Calculated properties

crystal & theory & remark & log10 of the compensating charge per cm³ \\
\hline
crystal of ZnTe grown at anion share 0.4 and a temperature of 700 °C, with phosphorus doping of 10^16.75 per cm³ & HSE (33% exact exchange) defect energies in mass action & an upper limit & 12 \\
crystal of Cu₂O grown at anion share 1 and a temperature of 450 °C, with lithium doping of 10^15.2 per cm³ & VASP (PBEsol) & - & 12.69 \\
Si, doped with 10^19.4 cm⁻³ B, grown at 900 °C & VASP (PBEsol with hybrid band edges) & an upper limit & 12 \\
diamond (C), doped with 10^19.7 cm⁻³ B, grown at 1700 °C & VASP (PBEsol) & an upper limit & 12 \\
crystal of WS₂ grown at anion share 0.9 and a temperature of 1100 °C, with tantalum doping of 10^20.54 per cm³ & VASP (PBEsol with hybrid band edges) & an upper limit & 12 \\
crystal of germanium grown at 850 °C with gallium impurities at a density of 10^20.02 cm⁻³ & our DFT code (r2SCAN) & an upper limit & 12 \\